DFT results

VScO₃ in P6₃/mmc / HSE / largest single-site spin moment (m_max) 1.910 Bohr magnetons